Simulation summary

When a sheet of PtSSe (space group Pm) (1 layer) is calculated with HSE06+D3, the ionization energy is 6.38 eV.